HSE06+D3(BJ) gives C10F8N2 in P21/c a theoretical Eg of 3.97 eV. LDA+U predicts that Sc2VAlO6 in R3 has a magnetization M of 0.20 μ_B/atom. r2SCAN+D3(BJ) gives CI4 in Fdd2 (remark: doubtful) a hole conductivity effective mass (directional harmonic mean) of 1.786 m_0. rev-vdW-DF2 predicts that AgGa in Pm-3m has an electronic DOS in a window of about ±0.2 eV centered on the Fermi energy of 0.373 states/eV per atom and an avg. Fermi velocity vF of 11.25 10⁵ m/s. PET-OMat-S (machine-learned potential) predicts that Pt10CoNi in P2/m (remark: not the ground state; without LO-TO splitting) has a maximum zone-center phonon frequency (no LO-TO splitting) of 197 1/cm. GGA-PBEsol predicts that SrMg6Al2 in P4/mmm (+1.5% biaxial strain in the (001) plane) (remark: doubtful) has an electronic DOS in a window of about ±0.2 eV centered on the Fermi energy of 0.390 states/eV per atom and an E_strain of 1.915 meV atom⁻¹. PET-MAD-S 1.6 (machine-learned potential) predicts that BaCdAsF in P4/nmm has a V/N of 23.5 Å³ per atom. r²SCAN predicts that Hg3Zn5S6Te2 in P3m1 (+1% uniaxial strain along [0001]) has a V/N of 24.2 Å³ per atom. HSE predicts that Cu4Zr2Te5S in Cm (biaxially strained by +4.5% in the (001) plane) has a cell parameter a of 20.96 Å, a b-axis lattice constant of 4.239 Å, a c-axis length of 7.116 Å, a mass density of 5.896 g/cc, a mean nearest-neighbour (NN) spacing of 2.565 Å and a minimum distance from S to its nearest neighbors of 2.281 Å. rev-vdW-DF2 gives an ultrathin sheet of H2CoO2 (FM configuration) an electronic DOS in a window of about ±0.4 eV centered on the Fermi energy of 0.624 states/eV per atom, a spin polarization near EF of -88.26 % and a highest spin moment of any atom of 2.606 μB. GGA-PBEsol predicts that Cu2CdSiTe3S in Pc has a theoretical minimum direct energy gap of 0.406 eV. MACE-MPA-0 (machine-learned potential) gives TiNi6Sb in P4/mmm a single-crystal elastic constant C44 of 89.69 GPa, a νH of 0.295, a polycrystalline longitudinal elastic wave velocity vl of 5.659 km s⁻¹, a transverse elastic wave velocity in the polycrystal of 3.052 km s⁻¹ and a Debye characteristic temperature from elastic data of 438.7 K. BEEF-vdW predicts that Cs2UO2I4 in C2/m (remark: without LO-TO splitting) has a maximum zone-center phonon frequency (no LO-TO splitting) of 903 1/cm. HISS predicts that C4H5N3O5 in P-1 (at p = 2 GPa) has a theoretical minimum direct energy gap of 3.959 eV. DD-RSH-CAM predicts that GaS in Pnnm has a theoretical minimum direct energy gap of 3.240 eV. As measured, GaS (P63/mmc) has a smallest direct gap of 2.8 eV (298 K, approximate one-photon absorption edge). HSE predicts that Ta4CoFe3 in P4/mmm has an enthalpy of formation of -0.01 eV per atom.